First-principles data

r²SCAN+rVV10 predicts that Ba₂NiAuAs₂ (space group P-6m2) has a states at Fermi level with spin-orbit coupling of 0.39 per eV per atom. r²SCAN gives ThNpS₂ (space group R-3m) a states at Fermi level with spin-orbit coupling of 0.60 per eV per atom. r²SCAN predicts that La₃Ir₂Cu₃ (space group Cmcm) has a states at Fermi level with spin-orbit coupling of 0.54 per eV per atom and a cohesive energy with spin-orbit coupling of 4.93 eV/atom. r²SCAN gives CrPt₂Si₃ (space group Pmc2₁) a states at Fermi level with spin-orbit coupling of 0.12 per eV per atom and a cohesive energy with spin-orbit coupling of 5.12 eV/atom. r²SCAN gives TaW (space group Pm-3m) a states at Fermi level with spin-orbit coupling of 0.79 per eV per atom and a cohesive energy with spin-orbit coupling of 7.65 eV/atom. r²SCAN gives PdAuSn₆ (space group C2/m) a states at Fermi level with spin-orbit coupling of 0.51 per eV per atom. r²SCAN gives Mg₅AuGa₂ (space group Pbam) a states at Fermi level with spin-orbit coupling of 0.31 per eV per atom. r²SCAN+rVV10 predicts that KGaPo₂ (space group I4/mcm) has a states at Fermi level with spin-orbit coupling of 0.013 per eV per atom. r²SCAN predicts that Ni3Pt (space group Cmmm) has a states at Fermi level with spin-orbit coupling of 1.22 per eV per atom and a cohesive energy with spin-orbit coupling of 4.78 eV/atom. r²SCAN+U predicts that Sr₂FeHfO₆ (space group P4/mmm) has a states at Fermi level with spin-orbit coupling of 0.07 per eV per atom. r²SCAN predicts that MnPt2Zn6 (space group C2/m) has a states at Fermi level with spin-orbit coupling of 0.27 per eV per atom and a cohesive energy with spin-orbit coupling of 2.83 eV/atom. r²SCAN predicts that Hf2Cu2Al (space group P4/mbm) has a states at Fermi level with spin-orbit coupling of 0.49 per eV per atom and a cohesive energy with spin-orbit coupling of 5.00 eV/atom. r²SCAN gives Lu3Tl5 (space group Cmcm) a states at Fermi level with spin-orbit coupling of 0.49 per eV per atom. r²SCAN+rVV10 predicts that TiV₂Te₆ (space group C2/m) has a states at Fermi level with spin-orbit coupling of 0.47 per eV per atom. r²SCAN+rVV10 predicts that La₆Au₂PN (space group P2₁/c) has a states at Fermi level with spin-orbit coupling of 0.70 per eV per atom. r²SCAN predicts that MgAg₄Sb (space group C2/m) has a states at Fermi level with spin-orbit coupling of 0.25 per eV per atom. r²SCAN gives Mg₉InSn₂ (space group P4/mmm) a states at Fermi level with spin-orbit coupling of 0.32 per eV per atom. r²SCAN gives Ca₅Pd₂Sb (space group I4/mcm) a states at Fermi level with spin-orbit coupling of 0.46 per eV per atom. r²SCAN+rVV10 gives La5Sn2P2 (space group Cmce) a states at Fermi level with spin-orbit coupling of 0.74 per eV per atom. r²SCAN gives Ga₃Bi (space group P6₃/mmc) a states at Fermi level with spin-orbit coupling of 0.39 per eV per atom. r²SCAN+rVV10 gives Y8GaTe4S3 (space group R-3m) a states at Fermi level with spin-orbit coupling of 0.26 per eV per atom. r²SCAN predicts that Y3PtAl3Si2 (space group P-62m) has a states at Fermi level with spin-orbit coupling of 0.40 per eV per atom and a cohesive energy with spin-orbit coupling of 5.10 eV/atom. r²SCAN+rVV10 gives Sr2CaLaTe4 (space group P2/m) a states at Fermi level with spin-orbit coupling of 0.30 per eV per atom. r²SCAN gives Sc₂Pt₂InAl₃ (space group Cm) a states at Fermi level with spin-orbit coupling of 0.39 per eV per atom. r²SCAN gives HfRhAs (space group Pnma) a states at Fermi level with spin-orbit coupling of 0.06 per eV per atom. r²SCAN gives Hf₃Zr₂In₂ (space group C2/m) a states at Fermi level with spin-orbit coupling of 0.73 per eV per atom. r²SCAN predicts that U₂Al₃C₄ (space group P6₃/mmc) has a states at Fermi level with spin-orbit coupling of 0.81 per eV per atom. r²SCAN gives VCo₅Pt₆ (space group Immm) a states at Fermi level with spin-orbit coupling of 0.48 per eV per atom and a cohesive energy with spin-orbit coupling of 5.13 eV/atom. r²SCAN gives Mg₃Au₄Al (space group P4/mmm) a states at Fermi level with spin-orbit coupling of 0.26 per eV per atom. r²SCAN predicts that PtGeAs (space group P21/c) has a states at Fermi level with spin-orbit coupling of 0.003 per eV per atom. r²SCAN predicts that Sc₂WFe₅B₂ (space group P4/mbm) has a states at Fermi level with spin-orbit coupling of 0.80 per eV per atom and a cohesive energy with spin-orbit coupling of 5.23 eV/atom. r²SCAN gives ScHf₂Ir₉ (space group P4/mmm) a states at Fermi level with spin-orbit coupling of 0.85 per eV per atom and a cohesive energy with spin-orbit coupling of 6.90 eV/atom.